Calculated properties

We ran transition-state theory on optB88-vdW//r²SCAN+rVV10 (no better than guessing on published processes) on the initial uptake of HfI4 after the inhibitor (dimethylamino)trimethylsilane (100 Pa; a full layer wherever it stays) on clean W(110) vs. amorphous SiO2 with 4.1 OH/nm² (precursor pressure at the surface 10 Pa) (remark: r2SCAN+rVV10 missed its lab check on sticking probabilities; first steps on ideal surfaces, not a film's selectivity; one patch of a glass that a learned potential made; the reference surface relaxed to a lower form; the slab has a lower form; this approach missed its lab check on selectivity; uptake on SiO2 may be too high; uptake on W(110) is rough) and found that its lg of the substrate-to-substrate uptake rate ratio, W(110) divided by SiO2, T = 150 °C is 21.2 and its lg of the substrate-to-substrate uptake rate ratio, W(110) divided by SiO2, T = 250 °C is 17.3.